DFT results

r2SCAN ΔSCF on r2SCAN+rVV10 geometries run on clean GaN(10-10), Ru atom (bonded to 9 C, and to Ga of the surface) of intact adsorbed RuCp2, adsorbed at a surface density of 1.01 × 10¹⁴ per cm² (remark: its lab check passed, but had no case like this; partly dissociated, with a bond stretched by over 18%; its calibration, in a metal, may not carry over; less sure for a transition metal in a compound) finished: E_B(Ru 3d5/2) (adsorbate-free surface E_vac = 0, calibrated to one experimental line) = 285.41 eV
PBEsol run on bare molybdenum (110) substrate, band of the C-H stretch of CH3 bonded to C (the higher in wavenumber of 2 such; one mode per cell) at the reacting site before the step Et* + H* → C2H6 (earlier: C2H6 dissociates at a bond to H), cell area 1.1 nm² (remark: such values missed their lab check in r2SCAN+rVV10) finished: wave number (harmonic) = 2979 cm-1
LDA run on monoclinic Hf0.5Zr0.5O2, space group P21/c, doped with barium (3.12% of cation sites) and containing 1.56% compensating oxygen vacancies, in-plane lattice fixed to the polar phase's (001) plane at +1% biaxial strain, most stable orientation of this phase, one Zr16Hf15BaO63 special quasirandom structure (remark: not checked against measurements) finished: total energy relative to the ferroelectric orthorhombic (Pca2_1) film = -28.8 meV per formula unit
HSE06 on r2SCAN geometries run on a-InGaZnO (In:Ga:Zn = 1:3:2), O vacancy (charge +1) (remark: not checked against measurements; a learned potential made the glass; such forms are almost never the stable ones; some sites may ionize in a larger cell) finished: rms width of the whole ESR spectrum from In, Ga and H hyperfine splittings (mean of 36 sites) = 154.9 mT, standard deviation σ of the entire electron paramagnetic resonance spectrum due to indium, gallium and hydrogen hyperfine splittings, smallest of 36 sites = 35.7 mT, largest overall EPR linewidth (standard deviation) from In, Ga and H hyperfine interactions across 36 sites = 548.1 mT, SD (1σ) of the rms width of the whole EPR hyperfine pattern (In, Ga and H nuclei, 36 sites) = 146.8 mT
r2SCAN+rVV10 run on Zr2Al2O7 in non-crystalline form, one N2 molecule, static, min.-energy site, 1 cell, d(center–nearest atom) = 1.53 Å in pristine glass, min. contact d(N···O) = 2.24 Å (remark: a learned potential made the glass; bonds of the glass change; for the intact gas, which may also react with the glass) finished: Bader charge q_mol of the molecule = -0.15 e, internuclear distance of the molecule's bond = 1.114 Å, max. atomic displ. (host atoms) = 1.46 Å, strain energy stored in the glass = 1.43 eV, deformation energy E_def remaining after guest removal = 0.91 eV
harmonic transition-state theory on optB88-vdW//rev-vdW-DF2 run on the reaction H2* → 2 H* on Si-terminated TaSi2(10-12) precovered with 15.7 H per nm², 1.53 nm² cell (remark: the same calculation in rev-vdW-DF2 missed its lab check on clean surfaces' barriers; the surface itself rearranges; the layer rearranges into a lower form than its reference; the layer has a lower arrangement that the search missed; counts from the reactant's rearranged layer; the search may have missed a lower arrangement of the layer; DFT didn't follow the whole path) finished: log10 of the forward rate coefficient in s⁻¹ at 200 °C = -2.0, log10 of the forward rate coefficient in s⁻¹ at 300 °C = 0.0, log10 of the forward rate coefficient in s⁻¹ at 400 °C = 1.4
rev-vdW-DF2 run on (-111) facet of monoclinic HfO2 hydroxylated to 2.3 terminal and 2.3 bridging OH sites per nm², band of the Hf-O stretch of O bonded to Hf and Mo (mixed with the antisymmetric Hf-O stretch of O bonded to three Hf and Mo; Mo-O stretch of O bonded to three Hf and Mo; one mode per cell) at the reacting site after the step O-H* + MoO2Cl2 → O-MoO2Cl* + HCl, cell area 1.3 nm² (remark: such values missed their lab check in r2SCAN+rVV10; the product may have lower forms) finished: wave number (harmonic) = 490 cm-1
r2SCAN+rVV10//rev-vdW-DF2 run on reaction Ru(cymene)(tmm)* → Ru(CH2C(CH)CH2)(cymene)* + H* on Ru(0001) precovered with 3.8 NH per nm², 1.59 nm² cell, cymene: p-cymene, tmm: trimethylenemethane (remark: the same calculation in rev-vdW-DF2 missed its lab check on clean surfaces' barriers; the clean surface's value is doubtful) finished: ΔE_a,app (covered − clean), with gas-phase reference states = 0.89 eV